TcRb₂F₆ in P3̄m1 was studied in r2SCAN (remark: without LO-TO splitting), where its highest-frequency Γ mode without LO–TO splitting equals 596 cm-1.
K₃OBr in Pm3̄m was studied in r2SCAN+rVV10 (remark: without LO-TO splitting), where its highest-frequency Γ mode without LO–TO splitting equals 270 cm-1.
Within r2SCAN, rubidium ruthenate in Pnma (remark: has imaginary modes; without LO-TO splitting) is found to have a highest-frequency Γ mode without LO–TO splitting of 853 cm-1.
Li₂B₂O₈H₄ in P2₁/c was studied in r2SCAN+rVV10 (remark: without LO-TO splitting), where its highest-frequency Γ mode without LO–TO splitting equals 3589 cm-1.
Within r2SCAN+rVV10, dibasic lead sulfate in P2₁/m (remark: without LO-TO splitting) is found to have a highest-frequency Γ mode without LO–TO splitting of 1139 cm-1.
Within r2SCAN+rVV10, ZnK₂Te₂ in Ibam (remark: without LO-TO splitting) is found to have a highest-frequency Γ mode without LO–TO splitting of 190 cm-1.
Sr5(AsO4)3Cl in P63/m was studied in r2SCAN (remark: without LO-TO splitting), where its highest-frequency Γ mode without LO–TO splitting equals 882 cm-1.
Within r2SCAN, GaIrSe3 in Pnma (remark: without LO-TO splitting) is found to have a highest-frequency Γ mode without LO–TO splitting of 289 cm-1.